Calculations on interstitial Fe next to interstitial H in diamond cubic Si [Fd-3m] (charge 0, spin 3/2, about Cs symmetry, nucleus: Si with 1 H at 1.58 Å, 3 Si at 2.32 to 2.39 Å and 1 Fe at 2.39 Å, 2.39 Å from the atom with the most spin) with DD-PBE0 on HSE06 geometries yield a local spin population from Voronoi analysis of 0.035 electrons.
Calculations on the V_O defect in m-HfO2 (charge -2, spin 1, on the O site with 4 Hf at a mean 2.20 Å, about C1 symmetry, nucleus: Hf with 6 O at 2.05 to 2.29 Å, 3.3 Å from the atom with the most spin) with PBEsol on HSE06 geometries (remark: the ground state is unsure) yield a local spin population from Voronoi analysis of 0.271 electrons.
With PBEsol on HSE06 geometries, we obtain for the Al_Si defect in 4H-SiC (4H polytype, charge 0, spin 1/2, on the hexagonal site of Si, about C1 symmetry, nucleus: Si with 4 C at 1.86 to 1.90 Å, 4.83 Å from the atom with the most spin) (remark: the cell is far too small for this state; sensitive to the k-mesh) a local spin population from Voronoi analysis of 0.005 electrons.